DFT results

DFT-r2SCAN run on monoclinic Ti2Cu2TlCsSe6 [Pm, monoclinic] finished: median energy of the optical transitions = 2.909 eV, energy of mixing from TlCuTiSe3 and CsCuTiSe3 in the P21/m structure = 8.037 meV/atom